First-principles data

spinel CuS$_{4}$V$_{2}$, double counting: fixed, kelvin: 600; PBEsol+DMFT at 600 K with a fixed double counting, paramagnetic; paramagnet's gap by DMFT: 0.0 eV; mass enhancement by DMFT: 2.4; electronic heat capacity coefficient γ by DMFT, per formula unit: 30.6 mJ/(mol K²); paramagnet's largest lasting local moment along one axis by DMFT: 1.3 μB; largest instantaneous local moment along one axis by DMFT: 2.14 μB [observed: CuS4V2 (spinel, Fd-3m): band gap = 0 eV (a metal, no gap)]